Calculated properties

compound; symmetry; case; functional; E_surf [J/m²]
(110)-oriented Fe2CoNi4 surface; #139; 7.0 Å film; r2SCAN; 2.5